three-coordinate oxygen vacancy neighboring aluminum in a 4 nm HfO2 film with a 3 nm SiO2 underlayer by VASP (HSE06 single points, Freysoldt) → binding energy (BE) 1.26 eV, memory window ΔV_th 3.75 V, log10 of the retention time in seconds 3.49, common logarithm of the time to erase in seconds -3.19
Bi2NiHo in P4/nmm, no. 129 by r2SCAN meta-GGA → atomic volume 23.7 Å^3/atom
PtIrHoSi2 in P4/nmm, no. 129 by r2SCAN meta-GGA → density 12.16 g/cm^3, energy above the convex hull of competing phases -27 meV per atom, total DOS at the Fermi energy 0.27 per eV per atom
CdNa2SiO4 in I-4, no. 82 by DFT (PBEsol) → heat of formation -2.05 eV per atom
Ca3Pb2Bi2O12 in R-3, (0001) surface, atoms: as cut by r2SCAN+rVV10 → semilocal ionization energy 3.58 eV, electron affinity (semilocal DFT) 1.84 eV
SnSe:Na (N_Na = 10^20.2 cm⁻³, T_growth = 500 °C, anion share = 0) by VASP (PBEsol) → common logarithm of the number of holes per cubic centimeter 20.19, log10 of the compensating charge density in e/cm³ 18.04, supersaturation of the dopant -0.0308 eV
Al2YGe2 in P-3m1, no. 164, (10-11) surface plane by DFT (PBE) → surface formation energy 0.68 J m-2
Pt2Er3 in I4/mcm, no. 140 by r2SCAN meta-GGA → atomic volume 22.6 Å^3/atom
HfO2 in the polar orthorhombic phase after addition of 1 C and 3 Si and removal of 3 Hf (structure 407900) by our DFT code (PBEsol) → total energy change from the initial state 0.96 eV
Fe2NiAs2Te4 in P2_1/c, no. 14, (100) surface plane by r2SCAN+rVV10 → surface formation energy 0.53 J m-2
MeBCl2 at 100 °C by PySCF (B3LYP, small basis) → reaction energy on oxide -0.48 eV, log10 of the selectivity toward oxide -2.25, common logarithm of the pressure–time product needed to coat the hole, in Pa·s 5.43
Pt/Ir(111) at −2% strain, 285 °C by RPBE harmonic vibrations → metal–adsorbate stretching frequency of CO adsorbed atop 481 cm-1
AlCa2AsO6 in Fm-3m, no. 225 by r2SCAN+rVV10 → density 4.62 g/cm^3, energy of cohesion 5.60 eV per atom
barium indate in Ima2, no. 46 by DD-r2SCANH with spin-orbit coupling → DD-r2SCANH minimum direct gap minus fundamental gap 0.00 eV
AgBaP in P6_3/mmc, no. 194 by DFT (PBE) → density 5.78 g/cm^3, energy above the convex hull of competing phases -67 meV per atom, energy of cohesion 3.40 eV per atom
Mg2CaAs2 in P-3m1, no. 164 by r2SCAN meta-GGA → heat of formation -1.14 eV per atom